Compound  Space group  System  Functional  Remark  Result
2H-WTe2  -  +1.5% uniaxial deformation along [11-20]  HSE06  -  R at 589 nm 40.22 %; index of refraction at 589 nm 4.334; imaginary refractive index (589 nm) 0.741; index of refraction at 193 nm 1.542; imaginary refractive index (193 nm) 2.501
AlGaBP3  No. 44  -  MACE-MPA-0 (machine-learned potential)  -  atomic volume 17.5 Å³ per atom
NbTl2O3F  No. 107  -  BLYP  doubtful: it includes the strain energy of another functional's geometry  formation energy -2.12 eV/atom
CeAsSb  No. 129  -  HSE12s+SOC  doubtful  D(E) averaged from about 0.2 eV below to about 0.2 eV above E_F 0.269 states/eV per atom
MoTi5  No. 164  in the unit cell of V5Mo  MS0  -  D(E) averaged from about 0.2 eV below to about 0.2 eV above E_F 1.222 states/eV per atom
Ru2La3Ge3  No. 12  (010)-plane biaxial strain: +1%  r2SCAN  -  atomic volume 24.0 Å³ per atom
PbNaSeF  No. 129  -  HSE06  doubtful: it includes the strain energy of another functional's geometry  formation energy -1.38 eV/atom
SnPb4S3Se2  No. 139  (110)-plane biaxial strain: +2.4%  PBEsol  -  strain energy E_s 12.84 meV/atom; mean in-plane stress σ_∥ (positive = tensile) 3.082 GPa
Hg2SO4  No. 13  -2.4% uniaxial deformation along [010]  LDA  -  calculated E_g^dir 2.413 eV
ZnLaSi2  No. 11  +1.5% uniaxial deformation along [100]  PBEsol  -  atomic volume 19.5 Å³ per atom
Pt4Co  No. 139  (001)-plane biaxial strain: -0.8%  EAM (force field)  -  strain energy E_s 1.309 meV/atom; mean in-plane stress σ_∥ (positive = tensile) -1.857 GPa
USr2P2O10  No. 12  -  MACE-MPA-0 (machine-learned potential)  without LO-TO splitting  maximum zone-center phonon frequency (no LO-TO splitting) 1081 1/cm
anticotunnite Mg2Si  -  at 4 gigapascals  HSE06  -  D(E) averaged from about 0.4 eV below to about 0.4 eV above E_F 0.122 states/eV per atom
CuMn7O8  No. 123  in the unit cell of Mg7CuO8  PBEsol  -  stiffness matrix element C13 127.4 GPa; stiffness matrix element C33 219.3 GPa; stiffness matrix element C44 45.02 GPa; largest single-site spin moment (m_max) 3.737 μB; VRH Poisson's ratio 0.369; v_L (polycrystal) 5.840 km/s
Pt4Rb2SeS5  No. 8  -  GW (G0W0 from HSE06)  -  calculated E_g 2.47 eV
ordered In0.5Al1.5O3  No. 12  -  r2SCAN  -  formation energy -2.88 eV/atom